| compound | system | method | remark | height of the monolayer's topmost atom above that of the uncoated surface, excluding hydrogen atoms [Å] |
|---|---|---|---|---|
| bare Ni(111) | ordered monolayer of the amine C10H6F17N (R-NH2 → RNH2*, R = 1H,1H,2H,2H-perfluorodecyl), 2.4 molecules per nm², 1 per cell | rev-vdW-DF2 | this kind of calculation missed its lab check | 10.4 |